| formula | symmetry | case | method | average volume per atom [Å³/atom] |
|---|---|---|---|---|
| CsAgHgTe2 | Pnma, orthorhombic | spin polarisation off | r2SCAN+rVV10 | 33.6 |